{"formula": "monoclinic HfO2", "case": "hafnium-site beryllium, growth conditions chosen to minimise the dopant's formation energy, chemical potentials of -4.85 eV (Be) and -9.21 eV (Hf) referenced to the elements", "xc": "r2SCAN with HSE06 band edges", "remark": "not checked against measurements", "formation energy at the VBM for charge state +2 [eV]": 2.87, "formation energy at the VBM for charge state +1 [eV]": 3.66, "formation energy at the VBM for charge state -2 [eV]": 6.93, "E_form (EF at midgap) [eV]": 1.25}